First-principles data

| Crystal | Symmetry | System | Theory | Net magnetic moment [μB/atom] |
|---|---|---|---|---|
| Ga2 Ni1 S4 | C2/m | -3% uniaxial strain along [010] | HSE06 | 0.00 |